Calculations on Si₃H₈* scission to SiH₃SiHSiH₃* + H* over Ni-terminated δ-phase Ni₂Si (100) (lattice axes b < a < c) carrying 2.9 preadsorbed CH₂CHCH₂ per nm² (1.05 nm² cell) with harmonic transition-state theory on optB88-vdW//rev-vdW-DF2 (remark: the same calculation in rev-vdW-DF2 missed its lab check on clean surfaces' barriers; the layer rearranges into a higher form than its reference, and a lower one may exist; an adsorbate has partly split; an adsorbed state may be short-lived) yield a log10 of the backward rate constant in s⁻¹ (300 °C, per site at unit coverages) of 10.0.

With PBE0-D3(BJ) on a saddle from the learned potential OrbMol-v2, we obtain for the gas-phase oxidative addition CuCp + HCl → CuHCpCl (remark: not checked against measurements; DFT didn't confirm this saddle) a transition-state electronic energy relative to the separated reactants (singlet path) of -39.6 kJ/mol.

With HSE06, we obtain for a Sr_Hf-Ta_Hf pair in monoclinic HfO₂ (charge -2, spin 1/2, about C1 symmetry, nucleus: O with 1 Hf at 1.98 Å, 1 Ta at 2.00 Å and 1 Sr at 2.43 Å, 2.0 Å from the atom with the most spin) an isotropic ¹⁷O hyperfine coupling a of 5.58 MHz, an axial ¹⁷O hyperfine coupling b (A∥ = a + 2b) of -3.79 MHz, a net spin on the atom (in its Voronoi cell) of 0.041 electrons, a net s spin on the atom (in its PAW sphere) of -0.001 electrons and a net p spin on the atom (in its PAW sphere) of 0.002 electrons.

With r2SCAN, we obtain for an O vacancy with added H near the interface of monoclinic HfO₂(001) on amorphous SiO₂ (2.0 Å into the amorphous SiO2 from interface 1) (remark: one site in one model; a metastable level in HSE06; includes a wider rearrangement of the stack; the same calculation in HSE06 missed its lab check) a transition level above valence band of monoclinic HfO2 (0/-1) of 2.99 eV.

With ωB97M-V/C-PCM//B3LYP-D4, we obtain for the Si-Si bond rupture of SiHF-Si under attack by OH⁻ (with N(CH₃)₄⁺) in aqueous solution, on an edge of a ten-atom cage of silicon with H caps, as on a (100) face (cluster model) (3 further explicit waters, etchant at 1 mol/L, its parts already together, associative path) (remark: this method missed its lab check; no saddle was found, so a constrained structure stands in for it) a Gibbs energy of the first transition state relative to the separated reactants (Si-O forms and H transfer, 25 °C) of 29.0 kJ/mol and a Gibbs energy of the second transition state relative to the separated reactants (Si-Si breaks, 25 °C) of -32.4 kJ/mol.

Calculations on an O atom (bonded to 2 In, 1 Ga and 1 Zn; 3.42 Å from the defect) at an O vacancy with one H 3.4 Å away (charge -1; as H on metal; the missing O was bonded to 3 In and 1 Ga; the metals nearest to the vacant site are Ga at 1.5 Å, Zn at 1.9 Å, Ga at 2.2 Å, Zn at 3.2 Å and Ga at 3.3 Å) in amorphous-phase InGaZnO₄ with r2SCAN (remark: not checked against measurements; a learned potential made the glass; metals trap two of the electrons, and in HSE06 such forms are almost never as stable as charge +1; without the cell's charged background, about 0.2 eV higher per unit of positive charge; with the core hole its sign may differ) yield an initial-state O 1s binding-energy shift (relative to its element's mean in the defect-free film) of -0.55 eV and an initial-state O 1s binding-energy shift (relative to the same atom without the defect) of -0.12 eV.

Calculations on gaseous ScCl3(NMe3)⁺ (doublet, in loosely held pieces, cation of: trichloro(trimethylamine)scandium) with ωB97X-D3(BJ) yield a shortest Sc-Cl distance of 2.263 Å and a Sc-N distance of 3.942 Å.

With ωB97X-D3(BJ), we obtain for the gas-phase reaction SiHBr₃ + H₂ → SiH₂Br₂ + HBr a reaction entropy at 298 K and 1 bar of 30.3 J/(mol K) and a zero-point contribution to the reaction enthalpy of 7.9 kJ/mol.

Calculations on an extra Li atom in amorphous HfO2 (charge +1, mean over cells) with DD-PBE0 on r2SCAN geometries (remark: not checked against measurements; a learned potential made the glass; a lower path may be missing) yield a barrier to migrate 10 Å from its lowest site of 1.99 eV.

With TASK, we obtain for O interstitial near the amorphous ZrO₂/amorphous Al₂O₃ interface (4.4 Å into the amorphous ZrO2 from interface 2, bonded to 2 O + 1 Zr at charge +2, bonded to 3 Zr at charge -2) (remark: one site in one model; a metastable level in HSE06; includes a wider rearrangement of the stack; the defect moves or rebonds away from this site; its depth differs with its charge; the same calculation in HSE06 missed its lab check) a transition level above valence band of amorphous ZrO2 (-1/-2) of 1.03 eV.

With binary-encounter-Bethe (BEB) theory on G0W0 levels//ωB97X-D3(BJ), we obtain for gaseous GeF(NH2)2 (name: diamidofluorogermanium) (remark: this method missed its lab check) a peak total electron-impact ionization cross section of 9.89 Å².

Calculations on a hydroxyl's O at interstitial H (charge +1) in amorphous oxide with a metal composition of In:Ga:Zn = 4:1:1 with r2SCAN (remark: such values missed their lab check; a learned potential made the glass; some sites aren't minima in HSE06; some sites include a lasting rearrangement of the glass) yield a size of the quadrupole coupling C_Q of ¹⁷O (mean over the 6 sites where it's bonded to 2 In and 1 Zn) of 4.44 MHz and a size of the quadrupole coupling C_Q of ¹⁷O (mean over the 11 sites where it's bonded to 3 In) of 5.27 MHz.

With rev-vdW-DF2, we obtain for an ordered monolayer of the carboxylic acid C13H10O2 (R-COOH → RCOO* + ½ H2, R = biphenyl-4-yl) on bare Co(0001) (3.81 molecules per nm², 2 per cell) a mean number of bonds to the surface of 2 per molecule and a mean bond length from the molecule's O to the surface's Co of 1.96 Å.

Calculations on Rh interstitial in hydrogenated amorphous silicon (a-Si:H, 10 at.% H) (charge +1, Fermi level at mid-gap, mean over cells' lowest sites) with DD-PBE0 on r2SCAN geometries (remark: not checked against measurements; a learned potential made the glass; the glass settled further in some cells) yield a solution energy (against a free Rh atom) of -6.67 eV.

Calculations on the reaction Cl(g) → Cl(surface) on initially bare In0.5Ga0.5As(110), after adsorbing 2.7 Cl per nm² (1.46 nm² cell) with RPBE//r2SCAN+rVV10 (remark: r2SCAN+rVV10 missed its lab check on metals; a rebuilt layer, which a real surface needn't reach; the alloy is an ordered stand-in) yield a mean reaction energy (from zero up to this coverage) of -2.87 eV.

Calculations on the reaction Si-O + CH3OH → Si-OCH3 + H-O of one molecule with one Si-O bond in BPSG (Si₂₈B₆P₄O₇₅ model, Si:B:P = 14:3:2) (mean over 3 typical bonds) with rev-vdW-DF2 on r2SCAN+rVV10 geometries (remark: barely checked against measurements; the glass is a bond-switching model; probably about 0.2 eV too low, to judge by coupled cluster on molecules; at some sites a higher saddle may lie on the way) yield a transition-state energy (relative to the free gas and the empty glass) of 1.73 eV and an activation barrier (from the molecule's lowest state beside the bond) of 1.47 eV.

Calculations on the gas-phase ligand exchange CpRu(CO)2Et + BCl₃ → CpRu(CO)2Cl + BCl₂CH₂CH₃ with transition-state theory with Eckart tunneling on r2SCAN-D4//ωB97X-D3(BJ) (remark: not checked against measurements) yield a log10 of the rate constant in cm³ molecule⁻¹ s⁻¹ (100 °C, high-pressure limit) of -22.2, a log10 of the rate constant in cm³ molecule⁻¹ s⁻¹ (200 °C, high-pressure limit) of -20.8, a log10 of the rate constant in cm³ molecule⁻¹ s⁻¹ (300 °C, high-pressure limit) of -19.8 and a log10 of the rate constant in cm³ molecule⁻¹ s⁻¹ (400 °C, high-pressure limit) of -19.2.

Calculations on Si2H6 adsorbed on Ni/Si-terminated NiSi(111) precovered with 6.9 Cl per nm² (1.16 nm² cell) with rev-vdW-DF2 (remark: this method missed its lab check on clean surfaces) yield an adsorption energy (negative if bound) of -0.47 eV.

With RPBE on r2SCAN geometries, we obtain for the Re_Al defect in AlMo₃ in #223 (remark: not checked against measurements) a solution energy (against bulk Re and bulk Al) of 1.48 eV.

Calculations on a Zn_Al-Hᵢ pair in wurtzite AlN (charge +1, spin 1/2, about Cs symmetry, nucleus: Al with 4 N at 1.87 to 1.90 Å, 1.9 Å from the atom with the most spin, mean of 2 alike) with HSE06 (remark: the isotropic part lacks core polarization) yield a principal ²⁷Al hyperfine value (smallest in size) of -21.3 MHz, a principal ²⁷Al hyperfine value (middle in size) of -23.6 MHz and a principal ²⁷Al hyperfine value (largest in size) of -24.2 MHz.

Calculations on an adatom of Cs on free-standing monolayer h-BN with rev-vdW-DF2 (remark: the electrons may not be bound; such values missed their lab check) yield a transition level above valence band (+1/0) of 2.61 eV and a transition level relative to the vacuum level (+1/0) of -3.36 eV.

With PBEsol on r2SCAN geometries, we obtain for the Ca_Mo defect in Mo in #229 (remark: not checked against measurements) a solution energy (against bulk Ca) of 2.55 eV.

Calculations on the surface step NH₃* + I* → NH₂* + HI* on the Al/Cu-terminated (001) surface of η2-CuAl, indexed with b < c < a with rev-vdW-DF2 (remark: this method missed its lab check; a lower minimum lies just before the saddle) yield an activation barrier from the separately adsorbed reactants of 2.00 eV.

Calculations on a N_As-V_As pair in ZB AsGa (net spin 0 μB at charge +3 and 1 μB at charge +2) with HISS (remark: one charge is never the lowest (negative U); such barriers missed their lab check, and real ones can be far lower) yield a classical capture barrier from the configuration-coordinate curves (hole capture at charge +2) of 0.00 eV and a Marcus capture barrier (hole capture at charge +2) of 0.01 eV.

Calculations on the gas-phase dissociation YCp2Br → YCpBr + Cp with r2SCAN-D4//ωB97X-D3(BJ) (remark: not checked against measurements) yield a bond dissociation energy at 0 K of 4.40 eV.

With r2SCAN ΔSCF on r2SCAN+rVV10 geometries, we obtain for a P atom (in a molecule with no bond to the surface; bonded to 3 C) of intact adsorbed PEt3 on hydroxylated α-cristobalite SiO₂(101) (single silanols, 4.9 OH/nm²) (coverage 0.61 per nm²) (remark: its lab check passed, but had no case like this) a core-level P 2p3/2 binding energy (from the vacuum level of the adsorbate-free surface, calibrated to one measured line) of 135.60 eV.

With TASK, we obtain for N vacancy close to the GaN(11̄00)/Si₃N₄ interface (1.6 Å into the GaN from interface 2, at a site bonded to 4 Ga) (remark: one site in one model; the same calculation in HSE06 missed its lab check) a transition level above valence band of GaN (+1/0) of 2.51 eV and a transition level above valence band of GaN (0/-1) of 2.51 eV.

Calculations on N on O's site near the interface of amorphous HfO2 on amorphous InGa3Zn2O8 (0.1 Å into the amorphous InGa3Zn2O8 from interface 1, at a site bonded to 2 Hf + 1 In) with HSE06 (remark: one site in one model; the glass itself may hold the carrier; includes a wider rearrangement of the stack; not converged with the cell's size; this method missed its lab check) yield a transition level above valence band of amorphous InGa3Zn2O8 (+5/+4) of 1.95 eV, a transition level below conduction band of amorphous InGa3Zn2O8 (+5/+4) of 0.91 eV, a transition level above valence band of amorphous HfO2 (+5/+4) of 1.40 eV, a transition level below conduction band of amorphous HfO2 (+5/+4) of 4.16 eV, a transition level above valence band of amorphous InGa3Zn2O8 (+4/+3) of 2.46 eV and a transition level below conduction band of amorphous InGa3Zn2O8 (+4/+3) of 0.40 eV.

With DD-r2SCAN, we obtain for an Al_Sn-Ga_Sn pair in tetragonal rutile O₂Sn (in its lowest form at each charge) (remark: the pair may not be bound; not checked against measurements) a relaxation volume (charge -2, Fermi level at the valence band top) of -10.4 Å³, a relaxation volume (charge -2, Fermi level at the conduction band bottom) of -27.7 Å³, a slope of the formation energy with tensile biaxial strain in the (001) plane (charge -2, Fermi level at the valence band top) of 113 meV/% and a slope of the formation energy with tensile strain under uniaxial stress along [100] (charge -2, Fermi level at the valence band top) of 22 meV/%.

With LAK on r2SCAN geometries, we obtain for an O atom (bonded to 2 Ga and 2 Zn; 3.77 Å from the defect) at an O vacancy (charge +2; the missing O was bonded to 1 Ga and 3 Zn; nearest metals Zn at 2.1 Å, Ga at 2.3 Å, Zn at 2.5 Å, Zn at 2.7 Å and Zn at 2.9 Å) in a-Ga-Zn-O (cation ratio Ga:Zn = 1:2) (remark: such values missed their lab check; a learned potential made the glass; includes a lasting rearrangement of the glass) a quadrupole coupling C_Q of ¹⁷O of 2.53 MHz.

With ωB97M-V/SMD//B3LYP-D4, we obtain for the aqueous cleavage of the Sn-O bond of Sn(OH)3-OZn(OH)(H2O)2 (a cluster model of an oxide of In, Ga, Zn or Sn, such as IGZO or ITO) by H2O2 (keeping its O-O bond) (3 further explicit waters, etchant at 1 mol/L, an alternative to the lowest path found, a path on which the metal first binds the new group) (remark: this method missed its lab check; the metal has fewer neighbors than in many solids, so may react far more easily than its film; the metal may hold too few waters; ωB97M-V's barriers on metals are below measured ones; forms with a further bridge, which can be much lower, were left out) a Gibbs energy barrier at 25 °C (largest rise from the reactants or any minimum reached first) of 51.3 kJ/mol.

Calculations on an ordered monolayer of the phosphonic acid C8H19O3P (R-PO(OH)2 → RPO3H* + H*, R = octyl, H* on a surface anion) on bare tetragonal SrTiO3(001), SrO-ended (3.3 molecules per nm², 1 per cell) with optB88-vdW on rev-vdW-DF2 geometries (remark: not checked against measurements) yield a reaction energy per molecule (from the uncoated surface and the gas, negative if favourable) of -3.89 eV.